Simulation summary

Calculations on the gas-phase ligand exchange RuF5 + SiH2Cl2 → RuHF4 + SiHCl2F with PBE0-D3(BJ)//ωB97X-D3(BJ) (remark: not checked against measurements) yield a reaction enthalpy at 298 K of -223.7 kJ/mol.
Calculations on the gas-phase reaction In(NEt2)3 → In(NHEt)(NEt2)2 + C2H4 with PBE0-D3(BJ) (remark: not checked against measurements) yield a reaction enthalpy at 298 K of 90.0 kJ/mol and a reaction entropy at 298 K and 1 bar of 169 J/(mol K).
With PBE0-D3(BJ)//ωB97X-D3(BJ), we obtain for the gas-phase abstraction NbBr5 + SiH3 → NbBr4 + SiH3Br (remark: the same calculation in ωB97M-V missed its lab check on transition metals' reaction enthalpies) a reaction enthalpy at 298 K of -170.4 kJ/mol.
Calculations on the gas-phase reaction Cu(thd)2 + NH3 → Cu(NH2)(thd) + Hthd (thd: 2,2,6,6-tetramethyl-3,5-heptanedionato) with ωB97M-V//PBE0-D3(BJ) (remark: not checked against measurements) yield a reaction enthalpy at 298 K of 112.3 kJ/mol, a Gibbs energy of reaction at 298 K and 1 bar of 95 kJ/mol, a Gibbs energy of reaction at 500 K and 1 bar of 81 kJ/mol and a Gibbs energy of reaction at 700 K and 1 bar of 66 kJ/mol.